First-principles data

a-SiO₂ slab with 4.1 surface OH per nm², reaction CoCp(CO)2 → Co(C5H5)(CO)* + CO (CoCp(CO)2 = dicarbonyl(cyclopentadienyl)cobalt), surface cell area 1.45 nm² by r2SCAN+rVV10 (remark: this method missed its lab check on barriers; one patch of a glass that a learned potential made; the slab has a lower form) → activation barrier from the adsorbed state 2.24 eV, TS energy relative to separated reactants 1.26 eV
Si(100)-(2×1), with one NH2 and one H on each dimer, and every NH2 on the same side of the row, reaction N-H* + SiH(NMe2)3 → N-SiH(NMe2)2* + HNMe2 (first ligand exchange), 1.18 nm² cell by r2SCAN+rVV10 (remark: this method missed its lab check on barriers) → activation energy from the adsorbed state 1.22 eV, E_TS relative to the separated reactants 0.58 eV, backward activation energy from the adsorbed product complex 1.33 eV, effective barrier with desorption included (largest climb from any state to a later one along the reaction path) 1.22 eV
hydroxylated monoclinic HfO2(-111), with 2.3 terminal OH and 2.3 bridging OH per nm², reaction O-H* + O-Hf(OMe)3* → (O)2Hf(OMe)2* + MeOH (later ligand exchange; following O-H* + Hf(OMe)4 → O-Hf(OMe)3* + MeOH; the grafted Hf is bonded to two O of the surface), 1.31 nm² cell by HSE06-D3(BJ)//r2SCAN+rVV10 (remark: r2SCAN+rVV10 missed its lab check on barriers) → forward activation energy 1.92 eV, backward barrier from the adsorbed products 0.01 eV, overall reaction barrier, maximum energy rise from any state to a subsequent state, including product desorption 3.51 eV
pristine TiN(100), reaction HBpin → C6H12BO2* + H* (by C-H scission, with the H going to the surface's N; HBpin = pinacolborane), surface cell area 1.16 nm² by optB88-vdW//r2SCAN+rVV10 (remark: r2SCAN+rVV10 missed its lab check on barriers) → activation barrier from the adsorbed state 1.50 eV, TS energy relative to separated reactants -0.09 eV
bare Mo(110), reaction Mo(PhEt)2 → Mo(PhEt)* + PhEt* (Mo(PhEt)2 = bis(ethylbenzene)molybdenum) at a full inhibitor layer of 3-hexyne (bound by hexyne → C6H9* + ½ H2; 3.3 per nm²), 1.54 nm² cell by r2SCAN+rVV10 (remark: not checked against measurements; a surface atom is drawn up, over an unknown barrier; from a constrained structure, not a true saddle; its electronic state is in doubt; the inhibitors move aside, over an unknown barrier) → activation barrier from the adsorbed state 8.77 eV
Ge monolayer on Si(001)-(2×1), bare except at the reaction site, reaction Cl* + H* → HCl(g) (recombinative desorption) at neighbouring atoms of two dimers in one row (Ge-Cl and Ge-H), 2.36 nm² supercell by HSE06-D3(BJ)//r2SCAN+rVV10 (remark: r2SCAN+rVV10 missed its lab check on barriers) → forward activation energy 1.29 eV, backward barrier from the adsorbed products 0.01 eV, overall reaction barrier, maximum energy rise from any state to a subsequent state, including product desorption 1.71 eV
otherwise clean GaN(101̄0) surface, reaction Cl* + H* → HCl(g) (recombinative desorption) at two bonded surface atoms (Ga-Cl and N-H), 1.32 nm² supercell by RPBE//r2SCAN+rVV10 (remark: r2SCAN+rVV10 missed its lab check on barriers; no saddle was found) → forward activation energy 2.52 eV
amorphous TiO2, reaction Ti-O + HF → Ti-F + H-O of one molecule with one Ti-O bond, at one 1.78 Å bond picked for a low transition state, with the attacked Ti bonded to 5 O, and the leaving O to 2 Ti at an angle of 131° to the bond by PBE0-D3(BJ) on r2SCAN+rVV10 geometries (remark: barely checked against measurements; a learned potential made the glass; other bonds change too; probably about 0.2 eV too low, to judge by coupled cluster on molecules; the search is unsure in glasses with a metal; includes the molecule's move from another atom, where it may react more easily; the attacked bond doesn't fully break) → activation energy E_a from the lowest-energy pre-reaction state at the bond 0.17 eV